Q: What does a calculation of effective masses (r2SCAN on HSE06's structure, without spin-orbit coupling) give for Mg2O3Zn (P-3m1, trigonal)?
A: The hole effective mass in the lightest direction is 2.14 m₀, the mh* along the heaviest direction is 6.09 m₀, the VB1–VB2 splitting at the VBM is 0.00 eV, the minimum CB to CB+1 separation ΔE_min around the CBM is 3.25 eV and the smallest separation ΔE_min to the next band for near-edge hole states is 0.00 eV.

Q: What does r²SCAN give for PbSr (Cmcm, orthorhombic)?
A: The calculated density is 6.70 g/cm^3, the E_coh is 3.03 eV atom⁻¹ and the density of states at the Fermi level is 0.34 per eV per atom.

Task: estimate the r2SCAN+rVV10, for the best-conducting or the mean polarisation result for Li3TlCl2 (P-3m1).
Answer: lowest plasmon excitation energy (polarization-averaged or polarized along the best-conducting direction) 3.86 eV

Q: What does r2SCAN+rVV10 give for Cs2O3Sn2 (I2_13, cubic)?
A: The calculated density is 5.18 g/cm^3, the E_hull (compound itself excluded from the hull) is -47 meV atom⁻¹ and the E_coh is 4.06 eV atom⁻¹.
Experiment gives Cs2O3Sn2 (orthorhombic, Pnma) a density of 4.84 g/cm³.

Task: estimate the r²SCAN result for Bi2CsPd2 (I4/mmm, tetragonal).
Answer: volume 31.8 Å³ per atom

Task: estimate the r²SCAN result for CoMoP4Tc (Cm, monoclinic).
Answer: calculated density 6.45 g/cm^3, E_coh 4.81 eV atom⁻¹ and density of states at the Fermi level 0.395 per eV per atom

Q: What does r2SCAN+rVV10 give for InSn8 (Ima2, orthorhombic) (NM calculation)?
A: The volume is 37.8 Å³ per atom.

Q: What does r²SCAN give for As6Ca5Sb2 (C2/m, monoclinic)?
A: The volume is 27.1 Å³ per atom.